## MnAl2Br2Cl6 [C2/m]
r²SCAN+U+rVV10 results
bulk modulus B_0: 10 GPa

## potassium plumbate [Cmc2_1]
r2SCAN meta-GGA results
convex hull distance ΔE_hull: 29 meV per atom
E_coh per atom: 3.55 eV atom⁻¹
volumetric mass density: 4.98 g/cm³
formation energy with SOC: -1.339 eV atom⁻¹

## TaPtCu [Imm2]
r2SCAN meta-GGA results
C11: 392 GPa
C12: 193 GPa
C13: 106 GPa
C22: 312 GPa
C23: 203 GPa
C33: 432 GPa

## CmPSe4 [P-1]
r²SCAN+rVV10 results
effective mass of electrons at an angle of 14° to the crystallographic a axis: 0.55 m_e
electron effective mass at 16° from the normal to the ac plane: 0.74 m_e
electron effective mass along a direction 10° from [001]: 2.5 m_e

## Cd5O4(OH)2 [P-3m1]
HSE06 hybrid DFT results
calculated energy gap: 1.4 eV

## yttrium iron iodide (Y7FeI12) [R-3]
r²SCAN+rVV10 results
bulk modulus B_0: 22 GPa

## Na7Y2(P3O10)(P2O7)2 [P2/c]
r2SCAN meta-GGA results
m_e*: 0.58 m_e

## intermetallic PdGa6Al [C2/m]
r2SCAN meta-GGA results
mean Pd Bader volume: 20.0 Å3
mean Ga Bader volume: 18.6 Å3
mean Al Bader volume: 8.9 Å3

## yttrium chromium zinc carbide (Y2Cr4Zn3C3) [C2/c]
r2SCAN meta-GGA results
cell volume per atom: 14 Å³/atom

## barium indium osmium oxide (Ba2InOsO6) [Fm-3m]
r2SCAN meta-GGA results
K/G: 1.86
P-wave velocity V_P: 5.87 km/s
speed of sound (transverse waves): 3.29 km/s
average elastic wave velocity v_m: 3.66 km/s
Θ_D: 452 K
lower limit of lattice thermal conductivity: 1.2 W/m·K

## Y5PdAu4 [P4/mmm]
r2SCAN meta-GGA results
G: 33.2 GPa
Young's modulus E: 89.2 GPa
Poisson's ratio σ: 0.34
volumetric mass density: 9.78 g/cm³
bulk modulus −V(∂P/∂V): 95.3 GPa
universal anisotropy factor A_U: 0.01

## Ba4SiBr4 [C2/m]
r²SCAN+rVV10 results
energy spacing of the two uppermost valence bands: 0.16 eV

## intermetallic ZrCo4In [F-43m]
r²SCAN+SOC results
zirconium orbital moment m_orb for S ∥ a: -0.014 μ_B
cobalt orbital moment m_orb for S ∥ a: 0.089 μ_B
indium orbital moment m_orb for S ∥ a: -0.002 μ_B

## intermetallic Ru2Rh2Pt [P-3m1]
r2SCAN meta-GGA results
electronic density of states at the Fermi level N(E_F): 0.95 per eV per atom

## actinium ruthenium oxide (Ac3Ru2O10) [C2/m]
r2SCAN meta-GGA results
electronic density of states at the Fermi level N(E_F): 0.25 per eV per atom

## intermetallic Ta3Au2 [I4/mmm]
r2SCAN meta-GGA results
ħω_p: 4.13 eV
Fermi velocity v_F (rms): 4.23 ×10⁵ m/s
interconnect figure of merit ρλ: 13.0 ×10⁻¹⁶ Ω m²
smallest intraband plasma frequency: 3.14 eV
maximum Drude plasma frequency: 4.55 eV
product of bulk resistivity and mean free path (ρ_0λ) along the optimal axis: 10.9 ×10⁻¹⁶ Ω m²

## intermetallic SrNi2Sn [P6_3/mmc]
r2SCAN meta-GGA results
3d orbital population per Ni atom (occupied states): 9.0
occupied Ni 3d band center relative to the Fermi level: -1.62 eV
5s orbital population per Sn atom (occupied states): 1.5
occupied Sn 5s band center relative to the Fermi level: -8.17 eV
5p orbital population per Sn atom (occupied states): 3.5
occupied Sn 5p band center relative to the Fermi level: -3.07 eV

## Ti2RhGa [F-43m]
r2SCAN meta-GGA results
450 nm reflectance: 56 %
550 nm reflectance: 58 %
633 nm reflectance: 56 %
650 nm reflectance: 55 %

## zirconium titanium indium carbide (Zr2TiInC) [P4/mmm]
r2SCAN meta-GGA results
μ_Zr: 0.05 μ_B
μ_Ti: 0.46 μ_B
μ_In: -0.03 μ_B
μ_C: -0.03 μ_B

## La3Pd12Ga [P4/mmm]
r2SCAN meta-GGA results
average imaginary part of the interband relative permittivity (800–2500 nm): 20

## Ra2PoO [P4/nmm]
r²SCAN+rVV10 results
electron density-of-states effective mass: 0.41 m_e
300 K effective density of conduction-band states N_C: 6.6e+18 cm⁻³
CB1–CB2 separation: 0.10 eV
effective mass of a hole (m*_h): 0.96 m_e
m_h* (DOS): 2.9 m_e
N_v at room temperature: 1.2e+20 cm⁻³

## intermetallic CrNi14Cu [P4/mmm]
r2SCAN meta-GGA results
3d orbital population per Cr atom (occupied states): 5.1
occupied Cr 3d band center relative to the Fermi level: -2.69 eV
3d orbital population per Ni atom (occupied states): 8.8
occupied Ni 3d band center relative to the Fermi level: -2.25 eV
3d orbital population per Cu atom (occupied states): 9.7
occupied Cu 3d band center relative to the Fermi level: -2.93 eV

## thallium thorium fluoride (Tl3ThF7) [Cm]
r2SCAN meta-GGA results
heat of formation: -3.1 eV atom⁻¹

## MTT-type zeolite silica [Pmmn]
r²SCAN shifted to the HSE06 gap results
lowest photon energy with direct absorption coefficient α_dir ≥ 1 μm⁻¹: 9.19 eV
calculated onset–gap separation (E_onset − E_gap): 1.90 eV
lowest photon energy with direct absorption coefficient α_dir ≥ 10 μm⁻¹: 9.51 eV
linear absorption coefficient (direct transitions, 589 nm): 0.00 per μm
theoretical maximum power conversion efficiency of a 0.5 μm thick solar cell from direct absorption: 0.0 %